DFT results

compound; system; method; remark; surface energy σ (mean of both faces) [J/m²]; total energy relative to the bulk m-phase (P21/c) [meV per cation]; energy relative to the most stable structure found for this film [meV per cation]; absolute vacuum-level difference between the two surfaces [eV]
isolated slab with 4 metal-atom layers built from bulk antipolar Pbca Hf0.5Zr0.5O2 in the (001) orientation; clean slab, Hf and Zr on alternating planes, indexed to a 10.0 × 5.2 × 5.1 Å bulk cell; r²SCAN+rVV10; "not checked against measurements; it may have no barrier to the lower form; only metastable"; 2.11; 885.5; 105; 0.00